Simulation summary

ωB97M-V/C-PCM//B3LYP-D4 with no outer waters gives the aqueous speciation reaction [Ti(C2H3O2)(OH)3(H2O)] + C2H4O2 = [TiO(C2H3O2)2(H2O)2] + H2O (ligand, in any protonation state: acetate) (remark: not checked against measurements, and ωB97M-V/SMD's mean absolute error on binding constants is 8.1 log units) a log_10 K (25 °C) of 0.4.

r2SCAN gives an O atom (bonded to 1 In and 3 Zn; 3.86 Å from the defect) at an O vacancy holding two H (charge +2; as one H on metal and a hydroxyl; the missing O was bonded to 2 In and 1 Ga; nearest metals Ga at 1.8 Å, In at 2.2 Å, In at 2.4 Å, Ga at 3.4 Å and Zn at 3.5 Å) in amorphous In-Ga-Zn-O (In:Ga:Zn = 3:1:2) (remark: not checked against measurements; a learned potential made the glass; without the cell's charged background, about 0.2 eV higher per unit of positive charge; with the core hole its sign may differ) an O 1s XPS binding energy shift (initial-state approximation) referenced to the mean of all O sites in the defect-free film of 0.38 eV and an initial-state O 1s core-level binding energy shift relative to the same atom in the defect-free structure of 0.23 eV.

ωB97X-D3(BJ) predicts that the gas-phase silylation Ti(N(CH3)2)3Cp + SiH4 → Ti(N(CH3)2)3(SiH3) + CpH has a length of the reacting Ti–C bond in the first reactant of 2.39 Å, a Mayer bond order of the reacting Ti-C bond in the first reactant of 1.74, a Hirshfeld charge of Ti in the first reactant of 0.44 e, a reacting H-Si bond distance in reactant 2 of 1.48 Å and a H-Si Mayer BO (reacting bond, reactant 2) of 0.96.

r2SCAN gives Mg on Ga's site with added H near the interface of amorphous Al2O3 on amorphous InGaZnO4 (2.3 Å into the amorphous InGaZnO4 from interface 1) (remark: one site in one model; a metastable level in HSE06; includes a wider rearrangement of the stack; the same calculation in HSE06 missed its lab check) an E(+2/+1) − EV, with EV of amorphous InGaZnO4 of 0.82 eV.

optB88-vdW//rev-vdW-DF2 gives SiHCl3 on Si-terminated NbSi2(10-12) (remark: the same calculation in rev-vdW-DF2 missed its lab check on binding energies; some starts fell apart, so it may be short-lived) a ΔG_ads (harmonic approximation, 200 °C, 10 Pa) of 0.69 eV, a ΔG_ads (harmonic approximation, 300 °C, 10 Pa) of 0.92 eV and a ΔG_ads (harmonic approximation, 400 °C, 10 Pa) of 1.15 eV.

PBEsol predicts that Sb-for-Si substitution at the CSL interface of tetragonal MoSi2(110) and TiN(111) (Ti-terminated) (solute coverage 1 atom per 0.71 nm², 4:9 coincidence cell, 0.1° rotation, TiN strained 0.9% and 0.6%) (remark: the same calculation in r2SCAN missed its lab check; an idealized interface, with no sites tried inside the TiN; the conductor would break within itself first) has a Rice-Wang change in cleavage work per impurity atom (negative when embrittling), impurity left on the MoSi2 side of the cleaved interface of -1.73 eV.

DD-r2SCAN predicts that chromium replacing zirconium (CrZr) in m-ZrO2 (net spin moment: 0 μB for charge +2, 1 μB for charge +1) (remark: the same atoms are lower as another defect; the spin is unsure) has a mass-weighted lattice relaxation ΔQ between the +2 and +1 charge states of 3.01 amu^½ Å and a maximum atomic displacement between charge states +2 and +1 of 0.38 Å.

HISS gives the H interstitial at the SiO2/Si0.75Ge0.25(110) interface (Si0.75Ge0.25 strained to Si) (5.2 Å into the amorphous SiO2 from interface 2, bonded to 1 O at charge +1, bonded to 1 Si at charge -1, Fermi level at the VBM of Si0.75Ge0.25, against H2 molecules) (remark: one site in one model; its depth differs with its charge; not checked against measurements) a ΔHf (q = +1) of 0.54 eV and a ΔHf (q = -1) of 3.04 eV.